Simulation summary

- Co [P63/mmc], cleavage through a sheet of Te on Co sites in the (0001) plane, 4.78 Te per nm² or 1 per 4 primitive cells of the plane, neutral cell, cut between atomic planes 1.98 Å apart: DFT (PBEsol) (remark: not checked against measurements) Griffith work of fracture after relaxation (both fracture surfaces together) 3.08 J m-2
- amorphous In-Ga-Zn oxide (In:Ga:Zn = 4:1:1), O atom (bonded to 3 In and 1 Zn; 3.55 Å from the defect) at interstitial H (charge -1; as a hydroxyl; nearest metals In at 2.4 Å, Zn at 2.5 Å, In at 2.5 Å, In at 2.8 Å and In at 2.9 Å): LAK on r²SCAN geometries (remark: such values missed their lab check; a learned potential made the glass; metals trap two of the electrons, and in HSE06 such forms are almost never as stable as charge +1; includes a lasting rearrangement of the glass) ¹⁷O quadrupole coupling constant (C_Q) 2.38 MHz
- an adatom of Li on free-standing monolayer 2H-MoS2: HSE06 hybrid DFT most stable charge state for E_F at midgap 1 e, highest thermodynamically stable charge state 1 e, lower limit of the stable charge-state range 0.00 e
- monolayer of GeSe isostructural with SnS, at +4% biaxial strain, in a form with the cell's two metals shifted opposite ways, on the polar form's lattice: DFT-LDA (remark: not checked against measurements) E − E_polar 89.39 meV per 4-atom cell